Computed values

- Sr2AgSn3 in Cm: DFT-r2SCAN bulk modulus 44 GPa
- cesium gold zirconium telluride (Cs$_2$Au$_2$ZrTe$_4$) in C222: r²SCAN+rVV10 bulk modulus 27 GPa
- silver gold vanadium sulfide (Ag$_2$AuV$_3$S$_6$) in P$\bar{6}$2m: DFT-r2SCAN bulk modulus 76 GPa
- LaCoC2 in Cc: DFT-r2SCAN bulk modulus 157 GPa
- intermetallic TaRhGa$_2$ in P4/mmm: DFT-r2SCAN bulk modulus 191 GPa
- intermetallic Sc$_2$Mg$_3$Ag$_3$ in R3m: DFT-r2SCAN bulk modulus 69 GPa
- ScRh2Sn in I4/mmm: DFT-r2SCAN bulk modulus 172 GPa
- intermetallic BaRhZnIn$_2$ in P4/mmm: DFT-r2SCAN bulk modulus 64 GPa
- intermetallic Y$_4$Fe$_2$Ga$_5$ in P2/m: DFT-r2SCAN bulk modulus 72 GPa
- intermetallic NbPt$_3$Zn$_2$ in P4/mmm: DFT-r2SCAN bulk modulus 210 GPa
- YAgSe2 in P-3m1: DFT-r2SCAN bulk modulus 61 GPa
- ScPdPtSn in F-43m: DFT-r2SCAN bulk modulus 150 GPa